Calculated properties

At the r2SCAN level, Ca<sub>2</sub>Pt<sub>2</sub>ZnIn<sub>3</sub> (space group Cm) shows a G-modulus of 26.2 GPa, a Young's modulus E of 70.0 GPa, a Poisson's ratio of 0.34, a density ρ of 8.39 g/cm3, a bulk modulus B of 68.9 GPa and an A<sub>U</sub> of 2.1. According to r2SCAN, Ba3Au2In3 (space group Cmcm) has a N(E<sub>F</sub>) with SOC of 0.64 per eV per atom. According to r2SCAN, Ti<sub>2</sub>Mo (space group C2/m) has an enthalpy of formation of -0.04 eV/atom. According to r2SCAN, La3IrGa3Sn2 (space group P-62m) has an enthalpy of formation of -0.77 eV/atom. According to r2SCAN, ordered ZrCu<sub>2</sub>Ga<sub>0.5</sub>Al<sub>0.5</sub> (space group P-3m1) has a bulk resistivity times mean free path along the axis where the product is largest of 18.4 ×10⁻¹⁶ Ω m². At the r2SCAN level, TiTa14W (space group Cmmm) shows a titanium 3d density of states at the Fermi energy per eV per titanium atom of 1.80, a tantalum 5d density of states at the Fermi energy per eV per tantalum atom of 1.00 and a tungsten 5d density of states at the Fermi energy per eV per tungsten atom of 0.50. At the r2SCAN level, BaScOsO<sub>6</sub> (space group P312) shows a CIE 1976 lightness of 57, a CIELAB red-green coordinate a* of -3, a CIELAB b* (+ yellow, − blue) of -8 and a metric chroma C*<sub>ab</sub> of 8. According to r2SCAN, Mg5NiPd6 (space group Immm) has a computed electronic band gap of 0.00 eV.